First-principles data

* Ti3Co3Al2 (R32), on the lattice of Mo3Co3Al2: r²SCAN mean nearest-neighbor separation 2.455 angstrom, mean Ti-site bond distance (CN = 12) 2.699 angstrom
* double perovskite Cs2AgAsCl6, keeping the Cs2AgSbCl6 lattice: PBEsol mean nearest-neighbor separation 2.796 angstrom, mean As-site bond distance (CN = 6) 2.533 angstrom
* Ge7C (Pmm2), +3% biaxial strain in the (010) plane, other dimensions held: r²SCAN mean nearest-neighbor separation 2.267 angstrom, d_min(Ge–first shell) 2.044 angstrom, distance from Ge to its farthest first-shell neighbor 2.548 angstrom
* CaGeO3 wollastonite, ε_biax = +2.4% in the (001) plane, all other strains zero: r²SCAN mean nearest-neighbor separation 1.873 angstrom, d_min(Ge–first shell) 1.716 angstrom, distance from Ge to its farthest first-shell neighbor 1.812 angstrom
* In2Ga2AsSb3 (R-3m), on the lattice of In2Ga2PSb3: r²SCAN mean nearest-neighbor separation 2.809 angstrom, mean As-site bond distance (CN = 6) 2.802 angstrom
* Ti2Co3Mg2 (R3m), on the lattice of Ti2Co3Al2: r²SCAN mean nearest-neighbor separation 2.504 angstrom, mean Mg-site bond distance (CN = 12) 2.725 angstrom
* hexagonal FeGe, +2.4% [11-20] uniaxial strain, lateral dimensions fixed: PBEsol mean nearest-neighbor separation 2.459 angstrom, d_min(Ge–first shell) 2.455 angstrom, distance from Ge to its farthest first-shell neighbor 2.516 angstrom
* Mg2Ni2Al (#71), +4.5% [001]/[100] shear strain: r²SCAN mean nearest-neighbor separation 2.480 angstrom, d_min(Al–first shell) 2.346 angstrom, distance from Al to its farthest first-shell neighbor 2.346 angstrom
* Ga7P5As2 (#119), keeping the In7P5As2 lattice: r²SCAN mean nearest-neighbor separation 2.574 angstrom, mean Ga-site bond distance (CN = 4) 2.582 angstrom
* Mo2S3Te, two-dimensional (2D) nanosheet: r²SCAN mean nearest-neighbor separation 2.455 angstrom, separation of the outermost nuclei along the surface normal 3.479 angstrom, lattice constant a 3.274 angstrom, b lattice parameter 5.636 angstrom, mean Mo-site bond distance (CN = 6) 2.488 angstrom
* LaSn2BiO6 (R-3), +1.5% uniaxial strain along [11-20], other dimensions held: r²SCAN mean nearest-neighbor separation 2.175 angstrom, d_min(Sn–first shell) 2.218 angstrom, distance from Sn to its farthest first-shell neighbor 2.239 angstrom
* CuTl5 (#123), keeping the CuIn5 lattice: r²SCAN mean nearest-neighbor separation 3.018 angstrom, mean first-shell distance at the Tl site 3.246 angstrom
* Ta (#229), +2.25% [001]/[110] shear strain: r²SCAN mean nearest-neighbor separation 2.831 angstrom, d_min(Ta–first shell) 2.831 angstrom, distance from Ta to its farthest first-shell neighbor 2.892 angstrom
* Mo4Au3O12 (#204), ε_biax = +2% in the (001) plane, all other strains zero: r²SCAN mean nearest-neighbor separation 2.039 angstrom, d_min(Au–first shell) 2.352 angstrom, distance from Au to its farthest first-shell neighbor 2.391 angstrom
* CaYZn2Ga2 (#164), ε_biax = +2% in the (0001) plane, all other strains zero: r²SCAN mean nearest-neighbor separation 2.791 angstrom, d_min(Y–first shell) 3.066 angstrom, distance from Y to its farthest first-shell neighbor 3.069 angstrom
* BeCdZnSe3 (#44), -3.6% [010] uniaxial strain, lateral dimensions fixed: HSE06 mean nearest-neighbor separation 2.369 angstrom, d_min(Be–first shell) 2.253 angstrom, distance from Be to its farthest first-shell neighbor 2.279 angstrom